Calculated properties

PBEsol predicts that the (11-20) surface of Sc2TeS (space group P63/mmc) (5.7 Å film) has a density of states within about 0.4 eV of the Fermi level of 0.568 states/eV per atom. HSE06 predicts that a neutral silicon-on-carbon antisite defect (site 2 of 4) in Ti$_{3}$Ta$_{4}$SiC$_{4}$ (space group P3m1, trigonal) (48-site supercell) has a density of states within about 0.4 eV of the Fermi level of 0.383 states/eV per atom. r2SCAN predicts that neutral interstitial carbon in LaPt$_{2}$ZnSi (space group P4/nmm, tetragonal) (30-site supercell) has a density of states within about 0.4 eV of the Fermi level of 0.518 states/eV per atom. PBEsol predicts that germanium replacing tin in La$_{2}$Pt$_{3}$Al$_{4}$Sn (space group P-4m2, tetragonal) (1/4 substitution) has a density of states within about 0.4 eV of the Fermi level of 0.595 states/eV per atom.